| crystal | symmetry | system | theory | remark | result |
|---|---|---|---|---|---|
| SiGeS2Se2 | C2/m | 1 + 1 superlattice | r²SCAN+D3(BJ) | - | theoretical density 3.329 g cm⁻³; mean distance to the closest neighbouring atom 2.229 Å; lattice constant a 11.09 Å; unit cell dimension b 5.832 Å; unit-cell parameter c 11.01 Å; conventional unit-cell parameter β 115.3 degrees |
| Pd3S | Cmcm | - | r²SCAN+SOC | - | enthalpy of formation -0.28 eV/atom |
| MnVFeSi | Pmm2 | periodic 2/2 multilayer | DFT-PBEsol | doubtful | atomic volume 11.4 Å³/atom |
| MnFeCo6Ga4 | Cmmm | 2 + 2 superlattice | PET-OMat-S (machine-learned potential) | - | atomic volume 11.9 Å³/atom |
| CoNiPt2 | Pmmm | 4 + 4 superlattice | DFT-PBEsol | - | density of states within about 0.4 eV of the Fermi energy 1.330 states/eV per atom; spin polarisation of the electronic states near the Fermi level -41.62 %; max. atomic spin moment ms 1.841 μ_B |
| TaTiSi2 | Pmc2_1 | periodic 2/2 multilayer | DFT-PBEsol | - | computed Eg 0.00 eV |
| Y3PTe2 | P-3m1 | - | DFT (r2SCAN) | - | atomic volume 27.1 Å³/atom |
| Cr2TiTe2Se2 | P2_1/m | periodic 2/2 multilayer | PET-OMat-S (machine-learned potential) | - | atomic volume 22.4 Å³/atom |